Calculated properties

r2SCAN predicts that the point defect B(N) in InAl7N8 (space group Cm) (atomically ordered alloy, substitution at the 2a Wyckoff site, 4 neighbouring Al atoms, average site–Al distance 1.94 Å) (remark: the spin is unsure) has an on-site magnetic moment of B in the 0 charge state, integrated over the PAW sphere of 0.59 μ_B and an on-site magnetic moment of B in the -1 charge state, integrated over the PAW sphere of 0.29 μ_B.